Y2Sc3N5 (space group I4/mmm, No. 139) by PET-OMAD-S (machine-learned potential) => stiffness matrix element C44 138.9 GPa
Cu3Au-type Cu3Pd by GGA-PBE => stiffness matrix element C44 70.41 GPa, Voigt-Reuss-Hill Poisson ratio ν_VRH 0.349, longitudinal sound velocity vl (polycrystalline) 4.701 km s⁻¹, polycrystalline shear wave velocity 2.263 km s⁻¹, θD from the mean sound velocity 323.8 K [experimental value: Cu3Pd (Fm-3m): Debye temperature 323 K (calorimetric, disordered)]
Hg7S5Se2 (space group I-4m2, No. 119) by PET-MAD-S 1.6+D3(BJ) (machine-learned potential) => stiffness matrix element C44 18.17 GPa, Voigt-Reuss-Hill Poisson ratio ν_VRH 0.402, longitudinal sound velocity vl (polycrystalline) 3.021 km s⁻¹, polycrystalline shear wave velocity 1.226 km s⁻¹, θD from the mean sound velocity 138.2 K
MoWTa2P4 (space group P3m1, No. 156) by SevenNet-l3i5 (machine-learned potential) => stiffness matrix element C44 145.1 GPa
Al2PAs (space group R3m), on the lattice of Ga2PAs by GFN1-xTB (tight binding) => stiffness matrix element C44 26.96 GPa, Voigt-Reuss-Hill Poisson ratio ν_VRH 0.230, longitudinal sound velocity vl (polycrystalline) 5.482 km s⁻¹, polycrystalline shear wave velocity 3.248 km s⁻¹, θD from the mean sound velocity 375.7 K
Bi3ZnMn2Sr2 (space group I4mm, No. 107) by SevenNet-0 (machine-learned potential) => stiffness matrix element C44 12.60 GPa
Ni9PtFePd (space group P4mm, No. 99) by MACE-MPA-0 (machine-learned potential) => stiffness matrix element C44 125.1 GPa
Be4CdSe5 (space group I-4m2, No. 119) by PET-OMat-S (machine-learned potential) => stiffness matrix element C44 44.71 GPa, Voigt-Reuss-Hill Poisson ratio ν_VRH 0.253, longitudinal sound velocity vl (polycrystalline) 5.031 km s⁻¹, polycrystalline shear wave velocity 2.894 km s⁻¹, θD from the mean sound velocity 355.6 K
CoFePdNi5 (space group P4/mmm) by MACE-MPA-0 (machine-learned potential) => stiffness matrix element C44 131.2 GPa, Voigt-Reuss-Hill Poisson ratio ν_VRH 0.291, longitudinal sound velocity vl (polycrystalline) 6.100 km s⁻¹, polycrystalline shear wave velocity 3.309 km s⁻¹, θD from the mean sound velocity 484.1 K
Ga2In2Se3Te (space group P3m1, No. 156) by PET-OMat-S+D3(BJ) (machine-learned potential) => stiffness matrix element C44 7.94 GPa, Voigt-Reuss-Hill Poisson ratio ν_VRH 0.288
CuIr (space group P4/mmm, No. 123) by PET-OMat-S (machine-learned potential) => stiffness matrix element C44 93.12 GPa, Voigt-Reuss-Hill Poisson ratio ν_VRH 0.362, longitudinal sound velocity vl (polycrystalline) 4.380 km s⁻¹, polycrystalline shear wave velocity 2.036 km s⁻¹, θD from the mean sound velocity 287.7 K
TiHfN2 (space group P-6m2, No. 187) by MACE-MPA-0 (machine-learned potential) => stiffness matrix element C44 126.3 GPa, Voigt-Reuss-Hill Poisson ratio ν_VRH 0.246, longitudinal sound velocity vl (polycrystalline) 6.906 km s⁻¹, polycrystalline shear wave velocity 4.008 km s⁻¹, θD from the mean sound velocity 602.5 K
wurtzite beryllium telluride by GFN1-xTB (tight binding) => stiffness matrix element C44 49.70 GPa
Al5P2As2Sb (space group R3m, No. 160) by SevenNet-0 (machine-learned potential) => stiffness matrix element C44 26.85 GPa, Voigt-Reuss-Hill Poisson ratio ν_VRH 0.306, HV (empirical estimate) 4.741 GPa, longitudinal sound velocity vl (polycrystalline) 5.816 km s⁻¹, polycrystalline shear wave velocity 3.073 km s⁻¹, θD from the mean sound velocity 357.6 K
Ge4C (space group I-4m2, No. 119) by GFN1-xTB (tight binding) => stiffness matrix element C44 44.69 GPa, Voigt-Reuss-Hill Poisson ratio ν_VRH 0.294, HV (empirical estimate) 6.559 GPa, longitudinal sound velocity vl (polycrystalline) 5.343 km s⁻¹, polycrystalline shear wave velocity 2.884 km s⁻¹, θD from the mean sound velocity 357.7 K
IrCo2Si6 (space group P-3m1, No. 164) by PET-OMat-S (machine-learned potential) => stiffness matrix element C44 59.88 GPa
ScAlO3 (space group P3m1, No. 156) by MACE-MPA-0 (machine-learned potential) => stiffness matrix element C44 26.82 GPa, Voigt-Reuss-Hill Poisson ratio ν_VRH 0.252, longitudinal sound velocity vl (polycrystalline) 6.761 km s⁻¹, polycrystalline shear wave velocity 3.892 km s⁻¹, θD from the mean sound velocity 567.2 K [experimental value: ScAlO3 (perovskite, Pnma): longitudinal speed of sound 10.08 km/s (isotropic aggregate), transverse speed of sound 5.72 km/s (isotropic aggregate)]
HfVN2 (space group R-3m) by PET-OMAD-S (machine-learned potential) => stiffness matrix element C44 191.3 GPa, Voigt-Reuss-Hill Poisson ratio ν_VRH 0.272, longitudinal sound velocity vl (polycrystalline) 6.451 km s⁻¹, polycrystalline shear wave velocity 3.612 km s⁻¹, θD from the mean sound velocity 556.4 K
Sn2GeSiO8 (space group I-4, No. 82) by MACE-MPA-0 (machine-learned potential) => stiffness matrix element C44 27.35 GPa, Voigt-Reuss-Hill Poisson ratio ν_VRH 0.382, longitudinal sound velocity vl (polycrystalline) 6.431 km s⁻¹, polycrystalline shear wave velocity 2.807 km s⁻¹, θD from the mean sound velocity 432.2 K
V2ScN2Cl (space group P-6m2, No. 187) by PET-MAD-S 1.6 (machine-learned potential) => stiffness matrix element C44 69.52 GPa, Voigt-Reuss-Hill Poisson ratio ν_VRH 0.248, longitudinal sound velocity vl (polycrystalline) 7.608 km s⁻¹, polycrystalline shear wave velocity 4.405 km s⁻¹, θD from the mean sound velocity 631.7 K
Pb3Sn (space group P-4m2, No. 115) by PET-MAD-S 1.6 (machine-learned potential) => stiffness matrix element C44 16.32 GPa, Voigt-Reuss-Hill Poisson ratio ν_VRH 0.337, longitudinal sound velocity vl (polycrystalline) 2.563 km s⁻¹, polycrystalline shear wave velocity 1.271 km s⁻¹, θD from the mean sound velocity 124.4 K
Sn6CuAu2Pt3 (space group P-3m1, No. 164) by PET-OMat-S (machine-learned potential) => stiffness matrix element C44 29.68 GPa, Voigt-Reuss-Hill Poisson ratio ν_VRH 0.389, longitudinal sound velocity vl (polycrystalline) 3.268 km s⁻¹, polycrystalline shear wave velocity 1.396 km s⁻¹, θD from the mean sound velocity 168.9 K
face-centered cubic platinum by RPBE => stiffness matrix element C44 58.39 GPa, Voigt-Reuss-Hill Poisson ratio ν_VRH 0.398, longitudinal sound velocity vl (polycrystalline) 3.830 km s⁻¹, polycrystalline shear wave velocity 1.576 km s⁻¹, θD from the mean sound velocity 211.3 K [experimental value: C44 76.5 GPa (fcc), Poisson's ratio 0.377, longitudinal speed of sound 3.96 km/s (polycrystal, 293 K), transverse speed of sound 1.67 km/s (polycrystal, 293 K), Debye temperature 240 K (fcc)]
In6PN5 (space group P31m, No. 157) by GFN1-xTB (tight binding) => stiffness matrix element C44 21.11 GPa, Voigt-Reuss-Hill Poisson ratio ν_VRH 0.342, HV (empirical estimate) 3.875 GPa, longitudinal sound velocity vl (polycrystalline) 4.280 km s⁻¹, polycrystalline shear wave velocity 2.097 km s⁻¹, θD from the mean sound velocity 264.0 K
Ru2BiKO6 (space group P4/mmm, No. 123) by MACE-MPA-0 (machine-learned potential) => stiffness matrix element C44 57.60 GPa, Voigt-Reuss-Hill Poisson ratio ν_VRH 0.341, longitudinal sound velocity vl (polycrystalline) 5.737 km s⁻¹, polycrystalline shear wave velocity 2.815 km s⁻¹, θD from the mean sound velocity 404.2 K
Hf2Zr2TiN5 (space group I4mm) by PET-OMAD-S (machine-learned potential) => stiffness matrix element C44 105.7 GPa, Voigt-Reuss-Hill Poisson ratio ν_VRH 0.256, longitudinal sound velocity vl (polycrystalline) 6.704 km s⁻¹, polycrystalline shear wave velocity 3.840 km s⁻¹, θD from the mean sound velocity 567.9 K
GaTlZnO4 (space group R3m, No. 160) by SevenNet-l3i5+D3(BJ) (machine-learned potential) => stiffness matrix element C44 44.41 GPa, Voigt-Reuss-Hill Poisson ratio ν_VRH 0.369, longitudinal sound velocity vl (polycrystalline) 5.177 km s⁻¹, polycrystalline shear wave velocity 2.359 km s⁻¹, θD from the mean sound velocity 340.4 K
HoCoCd2Ga3 (space group P-4m2) by MACE-MPA-0 (machine-learned potential) => stiffness matrix element C44 43.25 GPa, Voigt-Reuss-Hill Poisson ratio ν_VRH 0.280, longitudinal sound velocity vl (polycrystalline) 3.955 km s⁻¹, polycrystalline shear wave velocity 2.185 km s⁻¹, θD from the mean sound velocity 269.4 K
PbLi3 (space group Fm-3m, No. 225) by revPBE+D3(BJ) => stiffness matrix element C44 38.89 GPa, Voigt-Reuss-Hill Poisson ratio ν_VRH 0.217
NiFeInO4 (space group R3m, No. 160) by MACE-MPA-0 (machine-learned potential) => stiffness matrix element C44 67.41 GPa, Voigt-Reuss-Hill Poisson ratio ν_VRH 0.340, longitudinal sound velocity vl (polycrystalline) 6.043 km s⁻¹, polycrystalline shear wave velocity 2.979 km s⁻¹, θD from the mean sound velocity 431.1 K
TaRe3S4Te4 (space group R3m) by PET-MAD-S 1.6 (machine-learned potential) => stiffness matrix element C44 23.10 GPa, Voigt-Reuss-Hill Poisson ratio ν_VRH 0.313, longitudinal sound velocity vl (polycrystalline) 3.472 km s⁻¹, polycrystalline shear wave velocity 1.813 km s⁻¹, θD from the mean sound velocity 215.4 K
AlInSc2N4 (space group P4/mmm, No. 123), at the lattice parameters of Sc2GaAlN4 by PET-OMAD-S (machine-learned potential) => stiffness matrix element C44 126.0 GPa, Voigt-Reuss-Hill Poisson ratio ν_VRH 0.245, longitudinal sound velocity vl (polycrystalline) 8.759 km s⁻¹, polycrystalline shear wave velocity 5.092 km s⁻¹, θD from the mean sound velocity 776.3 K